A substitutional Zn impurity at the Au site in Au2Nb3 [#139] (1-in-10 replacement) was studied in BLYP, where its density of states within about 0.4 eV of the Fermi level equals 0.642 states/eV per atom.